First-principles data

crystal & symmetry & case & functional & remark & result \\
\hline
monoclinic hafnium dioxide & - & W–vacancy defect pair (W_Hf–V_O), 3-fold Hf-coordinated O site, mean distance 2.08 Å, total magnetic moment 3 μB for q = -1 and 2 μB for q = -2 & DD-r²SCAN & the spin is unsure; the host also self-traps holes; such values missed their lab check & emission width at 0 K (hole capture at charge -2) 0.49 eV \\
ordered Hf₀.₅Zr₀.₅O₂ & Pc, no. 7 & Rh substitutional on Hf (Rh_Hf), spin magnetic moments of 1 and 0 μB in charge states -4 and -5, respectively, metastable in charge state -5 & DFT-r2SCAN & it has rearranged away from the named sites; one charge is never the lowest (negative U); the host also self-traps holes; such values missed their lab check & emission width at 0 K (hole capture at charge -5) 0.48 eV \\
diamond cubic silicon & Fd3̄m, no. 227 & Au–Si defect pair (Au_Si–Siᵢ), spin magnetic moments of 1 and 0 μB in charge states 0 and -1, respectively, metastable in charge state -1 & DFT-r2SCAN & it has rearranged away from the named sites; one charge is never the lowest (negative U); one charge would lose its carrier to a band; such values missed their lab check & emission width at 0 K (hole capture at charge -1) 0.04 eV \\
α-aluminium oxide & - & Ge substitutional on Al (Ge_Al), net spin moment: 1 μB for charge -2, 0 μB for charge -3 & DFT-r2SCAN & one charge is never the lowest (negative U); such values missed their lab check & emission width at 0 K (hole capture at charge -3) 0.61 eV \\
4H-SiC & P63mc & O on C's site next to a vacancy of C, on the hexagonal site of C and the quasi-cubic site of C, net spin 0 μB at charge +2 and 1 μB at charge +1 & DFT-HSE06 & such values missed their lab check & emission width at 0 K (electron capture at charge +2) 0.40 eV; emission width at 0 K (hole capture at charge +1) 0.39 eV \\
diamond (carbon) & - & substitutional Au atom (Au_C), net spin moment: 3 μB for charge 0, 2 μB for charge -1 & DD-r²SCAN & such values missed their lab check & emission width at 0 K (hole capture at charge -1) 0.19 eV \\
rutile stannic oxide & - & Rh substitutional on Sn (Rh_Sn), net spin moment: 2 μB for charge +1, 1 μB for charge 0 & DFT-HSE06 & such values missed their lab check & emission width at 0 K (electron capture at charge +1) 0.46 eV \\
zircon-type ZrSiO₄ & - & P substitutional on Si (P_Si), spin magnetic moments of 1 and 0 μB in charge states -2 and -3, respectively, metastable in charge state -3 & HISS & one charge is never the lowest (negative U); a lower electronic state was found; such values missed their lab check & emission width at 0 K (hole capture at charge -3) 0.58 eV \\
β-silicon nitride & - & Ge–Hf defect pair (Ge_Si–Hf_Si), spin magnetic moments of 1 and 0 μB in charge states -1 and -2, respectively, metastable in charge state -2 & DFT-r2SCAN & one charge is never the lowest (negative U); such values missed their lab check & emission width at 0 K (hole capture at charge -2) 0.74 eV \\
tetragonal SrTiO3 & I4/mcm & Hg on Ti's site, net spin 1 μB at charge +1 and 0 μB at charge 0, in a metastable form at charge +1 & DD-r²SCAN & one charge is never the lowest (negative U); depends on the cell's size; may include a distortion of the host itself; such values missed their lab check & emission width at 0 K (electron capture at charge +1) 0.50 eV \\
m-zirconium oxide & - & Be substitutional on Zr (Be_Zr), net spin moment: 1 μB for charge -1, 0 μB for charge -2 & HISS & it has rearranged away from the named sites; one charge is never the lowest (negative U); such values missed their lab check & emission width at 0 K (electron capture at charge -1) 0.65 eV \\
beta-Ga2O3 & C2/m & Be on Ga's site next to a vacancy of O, on the Ga site with 4 O neighbours at a mean 1.84 Å and the O site with 3 Ga neighbours at a mean 1.91 Å, net spin 1 μB at charge 0 and 0 μB at charge -1, in a metastable form at charge -1 & DFT-r2SCAN & one charge is never the lowest (negative U); the host also self-traps holes; such values missed their lab check & emission width at 0 K (hole capture at charge -1) 0.53 eV \\
wurtzite GaN & P63mc & As on N's site next to As on N's site, net spin 1 μB at charge +1 and 0 μB at charge 0 & DD-r²SCAN & such values missed their lab check & emission width at 0 K (electron capture at charge +1) 0.38 eV; emission width at 0 K (hole capture at charge 0) 0.34 eV \\
wurtzite aluminum nitride & - & Na substitutional on Al (Na_Al), spin magnetic moments of 2 and 1 μB in charge states 0 and -1, respectively, metastable in charge state -1 & DFT-r2SCAN & such values missed their lab check & emission width at 0 K (electron capture at charge 0) 0.41 eV; emission width at 0 K (hole capture at charge -1) 0.40 eV \\
rock-salt magnesia & - & Ag substitutional on Mg (Ag_Mg), net spin moment: 2 μB for charge +1, 1 μB for charge 0 & HISS & such values missed their lab check & emission width at 0 K (electron capture at charge +1) 0.73 eV; emission width at 0 K (hole capture at charge 0) 0.65 eV \\
A-type lanthanum(III) oxide & - & Sc substitutional on La (Sc_La), net spin moment: 1 μB for charge +1, 0 μB for charge 0 & DD-r²SCAN & such values missed their lab check & emission width at 0 K (electron capture at charge +1) 0.47 eV \\
CuAu-type In₀.₅Ga₀.₅As & - & Au substitutional on Ga (Au_Ga), net spin moment: 0 μB for charge 0, 1 μB for charge -1 & DFT-HSE06 & the spin is unsure; such values missed their lab check & emission width at 0 K (electron capture at charge 0) 0.09 eV; emission width at 0 K (hole capture at charge -1) 0.08 eV \\
cubic scandium(III) oxide & - & vacancy on the O sublattice (V_O), net spin moment: 0 μB for charge +2, 1 μB for charge +1 & DFT-r2SCAN & such values missed their lab check & emission width at 0 K (electron capture at charge +2) 0.54 eV; emission width at 0 K (hole capture at charge +1) 0.55 eV \\
zinc-blende ZnSe & F4̄3m, no. 216 & P substitutional on Se (P_Se), net spin moment: 1 μB for charge 0, 0 μB for charge -1 & DFT-r2SCAN & depends on the cell's size; such values missed their lab check & emission width at 0 K (electron capture at charge 0) 0.13 eV \\
c-indium sesquioxide & - & H–O defect pair (Hᵢ–Oᵢ), net spin moment: 1 μB for charge 0, 0 μB for charge -1 & DD-r²SCAN & one charge is never the lowest (negative U); the host also self-traps holes; such values missed their lab check & emission width at 0 K (hole capture at charge -1) 0.42 eV \\
low quartz (silicon dioxide) & - & C–F defect pair (C_Si–F_O), spin magnetic moments of 1 and 0 μB in charge states 0 and -1, respectively, metastable in charge state -1 & DFT-HSE06 & it has rearranged away from the named sites; such values missed their lab check & emission width at 0 K (hole capture at charge -1) 0.82 eV \\
zinc-blende GaAs & F-43m & S on As's site next to interstitial H, net spin 0 μB at charge +2 and 1 μB at charge +1, in a metastable form at charge +1 & DD-r²SCAN & one charge is never the lowest (negative U); the pair isn't bound at some charges; such values missed their lab check & emission width at 0 K (hole capture at charge +1) 0.20 eV \\